With r2SCAN, we obtain for a Ga atom (bonded to 4 O; 2.77 Å from the defect) at an O vacancy holding one H (charge +1; as H on metal; the missing O was bonded to 1 In and 2 Ga; nearest metals Ga at 1.9 Å, In at 2.2 Å, Ga at 2.4 Å, Ga at 2.9 Å and Ga at 3.5 Å) in amorphous In-Ga mixed oxide with a molar In-to-Ga ratio of 1:1 (remark: not checked against measurements; a learned potential made the glass; without the cell's charged background, about 0.2 eV higher per unit of positive charge; with the core hole its sign may differ) a Ga 1s binding energy shift in the initial-state approximation, relative to the Ga mean in the pristine film of 0.43 eV and an initial-state contribution to the Ga 1s binding energy shift, referenced to the same atom with no defect present of 0.15 eV.
Calculations on a Ga atom (with a share of the trapped electrons; neighbours O at 1.84, 1.86 and 1.89 Å; nearest metal Ga at 2.83 Å; 1.71 Å from the defect) at an O vacancy (charge 0; the missing O was bonded to 2 Ga and 1 Zn; nearest metals Zn at 1.6 Å, Ga at 1.7 Å, Ga at 1.7 Å, Ga at 3.2 Å and Ga at 3.7 Å) in amorphous Ga-Zn mixed oxide with a molar Ga-to-Zn ratio of 5:1 with r2SCAN (remark: not checked against measurements; a learned potential made the glass; with the core hole its sign may differ) yield a Ga 1s binding energy shift in the initial-state approximation, relative to the Ga mean in the pristine film of 0.43 eV and an initial-state contribution to the Ga 1s binding energy shift, referenced to the same atom with no defect present of 0.37 eV.
Calculations on a Ga atom (bonded to 4 O; 3.38 Å from the defect) at interstitial H (charge -1; as a hydroxyl; nearest metals Ga at 2.3 Å, Ga at 2.3 Å, Ga at 2.4 Å, Ga at 2.5 Å and Ga at 2.9 Å) in am-Ga₂O₃ with r2SCAN (remark: not checked against measurements; a learned potential made the glass; metals trap two of the electrons; includes a lasting rearrangement of the glass; without the cell's charged background, about 0.2 eV higher per unit of positive charge; with the core hole its sign may differ) yield a Ga 1s binding energy shift in the initial-state approximation, relative to the Ga mean in the pristine film of -0.03 eV and an initial-state contribution to the Ga 1s binding energy shift, referenced to the same atom with no defect present of -0.01 eV.
With r2SCAN, we obtain for a Ga atom (bonded to 5 O; 2.58 Å from the defect) at interstitial H (charge -1; as a hydroxyl; nearest metals Ga at 2.4 Å, Ga at 2.6 Å, In at 2.6 Å, Ga at 2.7 Å and In at 3.0 Å) in amorphous In-Ga mixed oxide with a molar In-to-Ga ratio of 1:2 (remark: not checked against measurements; a learned potential made the glass; metals trap two of the electrons, and in HSE06 such forms are almost never as stable as charge +1; without the cell's charged background, about 0.2 eV higher per unit of positive charge; with the core hole its sign may differ) a Ga 1s binding energy shift in the initial-state approximation, relative to the Ga mean in the pristine film of -0.22 eV and an initial-state contribution to the Ga 1s binding energy shift, referenced to the same atom with no defect present of 0.13 eV.
With r2SCAN, we obtain for a Ga atom (bonded to 5 O; 3.51 Å from the defect) at an O vacancy holding one H (charge -1; as H on metal; the missing O was bonded to 2 Ga and 1 Zn; nearest metals Ga at 1.6 Å, Zn at 1.8 Å, Ga at 3.1 Å, Zn at 3.4 Å and Ga at 3.5 Å) in amorphous Ga-Zn mixed oxide with a molar Ga-to-Zn ratio of 2:1 (remark: not checked against measurements; a learned potential made the glass; metals trap two of the electrons; without the cell's charged background, about 0.2 eV higher per unit of positive charge; with the core hole its sign may differ) a Ga 1s binding energy shift in the initial-state approximation, relative to the Ga mean in the pristine film of -0.09 eV and an initial-state contribution to the Ga 1s binding energy shift, referenced to the same atom with no defect present of 0.11 eV.
Calculations on a Ga atom (bonded to 5 O; 3.48 Å from the defect) at an O vacancy (charge 0; the missing O was bonded to 1 In and 2 Ga; nearest metals Ga at 1.6 Å, Ga at 2.1 Å, In at 2.2 Å, Ga at 3.0 Å and Ga at 3.3 Å) in amorphous In-Ga oxide (In:Ga = 1:5) with r2SCAN (remark: not checked against measurements; a learned potential made the glass; with the core hole its sign may differ) yield a Ga 1s binding energy shift in the initial-state approximation, relative to the Ga mean in the pristine film of 0.21 eV and an initial-state contribution to the Ga 1s binding energy shift, referenced to the same atom with no defect present of 0.00 eV.
With r2SCAN, we obtain for a Ga atom (neighbours O at 1.84, 1.85 and 1.89 Å; H at 1.55 Å; nearest metal Ga at 3.00 Å; 1.55 Å from the defect) at an O vacancy holding two H (charge 0; as two H on metals; the missing O was bonded to 1 In and 2 Ga; nearest metals In at 1.9 Å, Ga at 2.0 Å, Ga at 2.5 Å, Ga at 3.2 Å and Ga at 3.6 Å) in amorphous indium gallium zinc oxide with an atomic ratio of In:Ga:Zn = 2:3:1 (remark: not checked against measurements; a learned potential made the glass; includes a lasting rearrangement of the glass; with the core hole its sign may differ) a Ga 1s binding energy shift in the initial-state approximation, relative to the Ga mean in the pristine film of 0.21 eV and an initial-state contribution to the Ga 1s binding energy shift, referenced to the same atom with no defect present of 0.11 eV.
With r2SCAN, we obtain for a Ga atom (bonded to 5 O and 1 H; to 6 O without the defect; 2.11 Å from the defect) at an O vacancy holding one H (charge +1; as H on metal; the missing O was bonded to 1 In and 3 Ga; nearest metals Ga at 1.9 Å, Ga at 2.1 Å, Ga at 2.5 Å, In at 2.5 Å and Ga at 3.2 Å) in amorphous indium gallium zinc oxide with an atomic ratio of In:Ga:Zn = 1:4:1 (remark: not checked against measurements; a learned potential made the glass; without the cell's charged background, about 0.2 eV higher per unit of positive charge; with the core hole its sign may differ) a Ga 1s binding energy shift in the initial-state approximation, relative to the Ga mean in the pristine film of -0.11 eV and an initial-state contribution to the Ga 1s binding energy shift, referenced to the same atom with no defect present of 0.43 eV.